1. La2Y3ScTe6 (space group P-1), neutral La vacancy, 36-atom cell, from the pure elements: DFT-r2SCAN formation energy 0.96 eV
2. Cd4Hg3SeTe6 (space group P1), neutral Te vacancy (site 1 of 6), 28-atom cell, from the pure elements: r2SCAN+rVV10+SOC (remark: doubtful: it includes the strain energy of another functional's geometry) formation energy 2.07 eV